{"compound": "orthorhombic Cs₂ZnSn", "space_group": "#63", "method": "DFT-r2SCAN", "mass per unit volume [g/cc]": 4.23, "energy relative to competing phases [meV/atom]": -33, "cohesion energy [eV atom⁻¹]": 1.77}
{"compound": "tetragonal Co₂TaO₆", "space_group": "#136", "method": "DFT-r2SCAN", "mass per unit volume [g/cc]": 7.55, "energy relative to competing phases [meV/atom]": 71, "cohesion energy [eV atom⁻¹]": 5.70, "total DOS at the Fermi energy [per eV per atom]": 0.29}
{"compound": "tetragonal Ba₃RuO₅", "space_group": "#123", "system": "NSP calculation", "method": "DFT-r2SCAN", "mass per unit volume [g/cc]": 6.64, "cohesion energy [eV atom⁻¹]": 5.34, "total DOS at the Fermi energy [per eV per atom]": 0.462}
{"compound": "TiGe5", "space_group": "P63/mmc", "method": "DFT-r2SCAN", "mass per unit volume [g/cc]": 5.99, "energy relative to competing phases [meV/atom]": 332, "cohesion energy [eV atom⁻¹]": 3.90, "total DOS at the Fermi energy [per eV per atom]": 0.53}
{"compound": "chalcopyrite MgGeAs₂", "method": "r2SCAN+rVV10", "mass per unit volume [g/cc]": 4.20, "energy relative to competing phases [meV/atom]": 13, "cohesion energy [eV atom⁻¹]": 3.35}
{"compound": "orthorhombic Y₂Cu₃", "space_group": "#64", "method": "DFT-r2SCAN", "mass per unit volume [g/cc]": 6.48, "energy relative to competing phases [meV/atom]": 51, "cohesion energy [eV atom⁻¹]": 4.18, "total DOS at the Fermi energy [per eV per atom]": 0.72}
{"compound": "rhombohedral Mg₄Se₃S", "space_group": "#160", "method": "r2SCAN+rVV10", "mass per unit volume [g/cc]": 3.03, "energy relative to competing phases [meV/atom]": 39, "cohesion energy [eV atom⁻¹]": 3.80}
{"compound": "FeScAlVN4", "space_group": "Cm", "method": "DFT-r2SCAN", "mass per unit volume [g/cc]": 4.70, "energy relative to competing phases [meV/atom]": 76, "cohesion energy [eV atom⁻¹]": 5.77, "total DOS at the Fermi energy [per eV per atom]": 0.17}
{"compound": "triclinic SrAcFeTaO₆", "space_group": "#1", "method": "r2SCAN+U", "mass per unit volume [g/cc]": 8.11, "energy relative to competing phases [meV/atom]": 7}
{"compound": "trigonal SrTi₃O₄", "space_group": "#164", "method": "r2SCAN+U", "mass per unit volume [g/cc]": 4.16, "energy relative to competing phases [meV/atom]": 296, "total DOS at the Fermi energy [per eV per atom]": 0.23}
{"compound": "triclinic Cu₂CSe₃", "space_group": "#2", "method": "r2SCAN+rVV10", "mass per unit volume [g/cc]": 5.44, "energy relative to competing phases [meV/atom]": 275, "cohesion energy [eV atom⁻¹]": 3.88, "total DOS at the Fermi energy [per eV per atom]": 0.40}
{"compound": "monoclinic Sc₂Nb₃Mn₉Al", "space_group": "#5", "method": "DFT-r2SCAN", "mass per unit volume [g/cc]": 6.35, "energy relative to competing phases [meV/atom]": 26, "cohesion energy [eV atom⁻¹]": 4.12, "total DOS at the Fermi energy [per eV per atom]": 0.68}
{"compound": "hexagonal Ru₂B₃", "space_group": "#194", "experiment": "density 8.32 g/cm³ (hexagonal, theoretical density)", "method": "DFT-r2SCAN", "mass per unit volume [g/cc]": 8.33, "energy relative to competing phases [meV/atom]": -28, "cohesion energy [eV atom⁻¹]": 6.59, "total DOS at the Fermi energy [per eV per atom]": 0.19}
{"compound": "monoclinic Fe₉O₁₄", "space_group": "#14", "method": "r2SCAN+U", "mass per unit volume [g/cc]": 5.18, "energy relative to competing phases [meV/atom]": 41}
{"compound": "CuMgCrTe3", "space_group": "P-6c2", "method": "r2SCAN+rVV10", "mass per unit volume [g/cc]": 5.92, "cohesion energy [eV atom⁻¹]": 3.33}
{"compound": "AgAuNb4Br4F24", "space_group": "P-1", "method": "rev-vdW-DF2", "mass per unit volume [g/cc]": 4.02, "energy relative to competing phases [meV/atom]": 6}
{"compound": "monoclinic BiGaZrO₅", "space_group": "#9", "method": "r2SCAN+rVV10", "mass per unit volume [g/cc]": 7.38, "energy relative to competing phases [meV/atom]": 38, "cohesion energy [eV atom⁻¹]": 5.71}
{"compound": "ZrOSe2", "space_group": "P21/m", "system": "no spin", "method": "r2SCAN+rVV10", "mass per unit volume [g/cc]": 5.39, "cohesion energy [eV atom⁻¹]": 5.41}
{"compound": "rhombohedral MnIr₃", "space_group": "#166", "method": "DFT-r2SCAN", "mass per unit volume [g/cc]": 18.77, "energy relative to competing phases [meV/atom]": 78, "cohesion energy [eV atom⁻¹]": 6.32, "total DOS at the Fermi energy [per eV per atom]": 0.77}
{"compound": "orthorhombic BaYZrPdAu", "space_group": "#63", "method": "DFT-r2SCAN", "mass per unit volume [g/cc]": 7.10, "energy relative to competing phases [meV/atom]": 90, "cohesion energy [eV atom⁻¹]": 4.48, "total DOS at the Fermi energy [per eV per atom]": 0.62}
{"compound": "cubic Ba₃YInSb₄", "space_group": "#218", "method": "DFT-r2SCAN", "mass per unit volume [g/cc]": 5.33, "energy relative to competing phases [meV/atom]": 99, "cohesion energy [eV atom⁻¹]": 3.62}
{"compound": "triclinic Ag₄P₃", "space_group": "#2", "method": "r2SCAN+rVV10", "mass per unit volume [g/cc]": 6.92, "energy relative to competing phases [meV/atom]": 38, "cohesion energy [eV atom⁻¹]": 3.32, "total DOS at the Fermi energy [per eV per atom]": 0.14}
{"compound": "tetragonal GaGe₂Bi", "space_group": "#122", "method": "r2SCAN+rVV10", "mass per unit volume [g/cc]": 6.48, "energy relative to competing phases [meV/atom]": 107, "cohesion energy [eV atom⁻¹]": 3.31, "total DOS at the Fermi energy [per eV per atom]": 0.07}
{"compound": "rutile HfO₂", "system": "NSP calculation", "experiment": "HfO2 (phase not stated): density 10 g/cm³, cohesive energy 7.815 eV per atom (heats of formation)", "method": "r2SCAN+rVV10", "mass per unit volume [g/cc]": 9.34, "cohesion energy [eV atom⁻¹]": 7.94}
{"compound": "ilmenite-type CuVO₃", "space_group": "#148", "method": "r2SCAN+U", "mass per unit volume [g/cc]": 5.47}
{"compound": "rhombohedral Mg₄Si", "space_group": "#166", "method": "DFT-r2SCAN", "mass per unit volume [g/cc]": 1.86, "energy relative to competing phases [meV/atom]": 134, "cohesion energy [eV atom⁻¹]": 2.29, "total DOS at the Fermi energy [per eV per atom]": 0.24}
{"compound": "hexagonal W₂N₃", "system": "NSP calculation", "method": "DFT-r2SCAN", "mass per unit volume [g/cc]": 11.80, "cohesion energy [eV atom⁻¹]": 6.25, "total DOS at the Fermi energy [per eV per atom]": 0.371}
{"compound": "KAgFeF6", "space_group": "I-4", "method": "r2SCAN+U", "mass per unit volume [g/cc]": 3.74, "energy relative to competing phases [meV/atom]": 34}
{"compound": "monoclinic Cs₅Au₅HgBi₄", "space_group": "#10", "method": "DFT-r2SCAN", "mass per unit volume [g/cc]": 6.99, "energy relative to competing phases [meV/atom]": 28, "cohesion energy [eV atom⁻¹]": 2.41}
{"compound": "trigonal Li₄MnTe₃", "space_group": "#164", "method": "r2SCAN+rVV10", "mass per unit volume [g/cc]": 3.93, "energy relative to competing phases [meV/atom]": 35, "cohesion energy [eV atom⁻¹]": 3.17}
{"compound": "monoclinic TaPtTe₃", "space_group": "#12", "method": "r2SCAN+rVV10", "mass per unit volume [g/cc]": 9.24, "energy relative to competing phases [meV/atom]": 46, "cohesion energy [eV atom⁻¹]": 4.81, "total DOS at the Fermi energy [per eV per atom]": 0.16}
{"compound": "monoclinic IrO(NO₃)₂", "space_group": "#11", "method": "r2SCAN+rVV10", "mass per unit volume [g/cc]": 4.28, "energy relative to competing phases [meV/atom]": 104, "cohesion energy [eV atom⁻¹]": 4.05, "total DOS at the Fermi energy [per eV per atom]": 0.18}